Computed values

Compound	Case	Theory	Remark	Principal ¹⁴N hyperfine value (smallest in size) [MHz]	Principal ¹⁴N hyperfine value (middle in size) [MHz]	Principal ¹⁴N hyperfine value (largest in size) [MHz]	Core-polarization part of the isotropic ¹⁴N hyperfine coupling [MHz]
aluminum nitride (AlN)	boron-carbon pair (B<sub>Al</sub>–C<sub>N</sub>), charge +2, spin 1/2, about Cs symmetry, nucleus: N with 4 Al at 1.86 to 1.93 Å, 3.32 Å from the atom with the most spin, mean of 2 alike	HSE	-	2.81	2.84	6.94	-1.20
gallium nitride (GaN)	scandium-vacancy pair (Sc<sub>Ga</sub>–V<sub>N</sub>), charge -1, spin 1, about Cs symmetry, nucleus: N with 4 Ga at 1.94 to 2.00 Å, 3.14 Å from the atom with the most spin	HSE	the ground state is unsure	19.1	19.3	24.3	-1.51